{"formula": "the gas-phase reaction Al(vinyl)Cl2 → AlHCl2 + C2H2", "xc": "CCSD(T)//PBE0-D3(BJ)", "remark": "not checked against measurements", "activation enthalpy at 298 K (one step) [kJ/mol]": 211.7}
{"formula": "gas-phase reaction SiH2Cl2 → SiHCl + HCl", "xc": "ωB97M(2)//PBE0-D3(BJ)", "remark": "not checked against measurements", "activation enthalpy at 298 K (one step) [kJ/mol]": 303.0}
{"formula": "vapor-phase ligand metathesis of TaCl5 with Si2H6 giving TaHCl4 and SiH3SiH2Cl", "xc": "PW6B95-D3(BJ)//ωB97X-D3(BJ)", "remark": "not checked against measurements", "activation enthalpy at 298 K (from separated reactants, singlet path) [kJ/mol]": 67.7}
{"formula": "gas-phase reaction Zn(acac)2 + HF → ZnF(acac) + Hacac", "case": "acac: acetylacetonato", "xc": "r2SCAN-D4//PBE0-D3(BJ)", "remark": "not checked against measurements; the saddle lies below the separated products; the barrier from the reactants' complex may be much higher", "activation enthalpy at 298 K (one step, from separated reactants) [kJ/mol]": -3.8}
{"formula": "gas-phase oxygen atom transfer (OAT) reaction of WOCl4 with CO forming WCl4 and CO2", "xc": "r2SCAN-D4//ωB97X-D3(BJ)", "remark": "the same calculation in ωB97M-V missed its lab check on activation energies; a far lower saddle may exist; strong spin-orbit coupling is left out", "activation enthalpy at 298 K (from separated reactants, triplet path) [kJ/mol]": 312.1}
{"formula": "gas-phase reaction WOF4 + HI → WOF3I + HF", "xc": "CCSD(T)//ωB97X-D3(BJ)", "remark": "the same calculation in ωB97M-V missed its lab check on activation energies; its basis overbinds saddles with such heavy atoms, so the barrier is probably too low", "activation enthalpy at 298 K (from separated reactants, singlet path) [kJ/mol]": 54.1}
{"formula": "gas-phase reaction Sn(NEt2)4 → Sn(NHEt)(NEt2)3 + C2H4", "xc": "r2SCAN-D4//PBE0-D3(BJ)", "remark": "not checked against measurements", "activation enthalpy at 298 K (one step) [kJ/mol]": 245.9}
{"formula": "gas-phase reaction Al(CH3CH(CH3)O)(N(CH3)2)2 → AlH(CH3CH(CH3)O)(N(CH3)2) + CH3NCH2", "xc": "r2SCAN+rVV10//PBE0-D3(BJ)", "remark": "the same calculation in ωB97M-V missed its lab check on main-group barriers; the saddle lies below the separated products", "activation enthalpy at 298 K (one step) [kJ/mol]": 160.6}
{"formula": "gas-phase reaction GaH2(iPr) → GaH3 + propene", "xc": "PBE0-D3(BJ)", "remark": "the same calculation in ωB97M-V missed its lab check", "activation enthalpy at 298 K (one step) [kJ/mol]": 126.3, "activation entropy at 298 K and 1 bar (one step) [J/(mol K)]": -14}
{"formula": "gas-phase reaction Mo(CO)5 + B(OH)(OSiH3)2 → MoH(OB(OSiH3)2)(CO)5", "case": "second reactant: a molecular model of boron's hydroxyl; surface modeled: silica", "xc": "PBE0-D3(BJ)//ωB97X-D3(BJ)", "remark": "not checked against measurements", "activation enthalpy at 298 K (from separated reactants, singlet path) [kJ/mol]": 85.2}
{"formula": "gas-phase silylation MoO2(acac)2 + SiH4 → MoO2(SiH3)(acac) + Hacac", "case": "Hacac: acetylacetone (enol), acac: acetylacetonate", "xc": "PW6B95-D3(BJ)//ωB97X-D3(BJ) (ωB97X-V for some structures)", "remark": "not checked against measurements", "activation enthalpy at 298 K (from separated reactants, singlet path) [kJ/mol]": 194.1}
{"formula": "gas-phase reaction Si(NMe2)3(OiPr) → Si(NMe2)3(OH) + propene", "xc": "ωB97M(2)//PBE0-D3(BJ)", "remark": "not checked against measurements", "activation enthalpy at 298 K (one step) [kJ/mol]": 260.4}
{"formula": "the gas-phase protolysis Ni(CH2CHCH2)Cp + HI → Ni(CH2CHCH2)I + CpH", "xc": "PW6B95-D3(BJ)//ωB97X-D3(BJ)", "remark": "the same calculation in ωB97M-V missed its lab check on activation energies", "activation enthalpy at 298 K (from separated reactants, singlet path) [kJ/mol]": 35.5}
{"formula": "the gas-phase reaction Ti(C5Me5)(OMe)3 + H2 → Ti(C5Me5)H(OMe)2 + MeOH", "xc": "r2SCAN-D4//PBE0-D3(BJ)", "remark": "not checked against measurements; the saddle lies below the separated products", "activation enthalpy at 298 K (one step, from separated reactants) [kJ/mol]": 121.3}
{"formula": "the gas-phase reaction Bi(OtBu)3 → Bi(OH)(OtBu)2 + Me2C=CH2", "xc": "ωB97M(2)//PBE0-D3(BJ)", "remark": "not checked against measurements", "activation enthalpy at 298 K (one step) [kJ/mol]": 230.7}
{"formula": "abstraction reaction SiH4 + H → SiH3 + H2 in the gas phase", "xc": "CCSD(T)//ωB97X-D3(BJ)", "remark": "the same calculation in ωB97M-V missed its lab check on activation energies", "activation enthalpy at 298 K (from separated reactants, doublet path) [kJ/mol]": 15.7}
{"formula": "gas-phase reaction S(OMe)2 → SH(OMe) + HCHO", "xc": "PBE0-D3(BJ)", "remark": "not checked against measurements", "activation enthalpy at 298 K (one step) [kJ/mol]": 314.9, "activation entropy at 298 K and 1 bar (one step) [J/(mol K)]": 1}
{"formula": "gas-phase reaction AlH2(CH3O) → AlH3 + HCHO", "xc": "ωB97M(2)//PBE0-D3(BJ)", "remark": "the same calculation in ωB97M-V missed its lab check on main-group barriers; the saddle lies below the separated products", "activation enthalpy at 298 K (one step) [kJ/mol]": 184.6}
{"formula": "vapor-phase ligand metathesis of AlCl3 with SiH2I2 giving AlCl2I and SiH2ClI", "xc": "CCSD(T)//ωB97X-D3(BJ)", "remark": "not checked against measurements; its basis overbinds saddles with such heavy atoms, so the barrier is probably too low", "activation enthalpy at 298 K (from separated reactants, singlet path) [kJ/mol]": 40.3}
{"formula": "the gas-phase reaction HMe-amd → CH3NCCH2 + CH3NH2", "case": "HMe-amd: N,N'-dimethylacetamidine", "xc": "CCSD(T)//PBE0-D3(BJ)", "remark": "the same calculation in ωB97M-V missed its lab check on main-group barriers", "activation enthalpy at 298 K (one step) [kJ/mol]": 313.0}
{"formula": "gas-phase reaction SnH3(OEt) → SnH4 + MeCHO", "xc": "ωB97M-V//PBE0-D3(BJ)", "remark": "not checked against measurements", "activation enthalpy at 298 K (one step) [kJ/mol]": 213.6, "Gibbs energy of activation at 298 K and 1 bar (one step) [kJ/mol]": 215, "Gibbs energy of activation at 500 K and 1 bar (one step) [kJ/mol]": 214, "Gibbs energy of activation at 700 K and 1 bar (one step) [kJ/mol]": 214}
{"formula": "gas-phase reaction Sn(nBu)Cl3 → SnHCl3 + C4H8", "case": "C4H8: 1-butene", "xc": "CCSD(T)//PBE0-D3(BJ)", "remark": "not checked against measurements", "activation enthalpy at 298 K (one step) [kJ/mol]": 289.2}
{"formula": "gas-phase silylation Mo(CH2CHCH2)Cp(CO)2 + Si2H6 → Mo(SiH3)Cp(CO)2 + SiH3CH2CHCH2", "xc": "ωB97M-V//ωB97X-D3(BJ)", "remark": "not checked against measurements", "activation enthalpy at 298 K (from separated reactants, singlet path) [kJ/mol]": 184.7}
{"formula": "the gas-phase protolysis Cu(acac)2 + HCOOH → Cu(HCOO)(acac) + Hacac", "case": "Hacac: acetylacetone (enol), acac: acetylacetonate", "xc": "ωB97M-V//ωB97X-D3(BJ)", "remark": "this method missed its lab check on activation energies; the saddle lies below the separated products", "activation enthalpy at 298 K (from separated reactants, doublet path) [kJ/mol]": -4.6}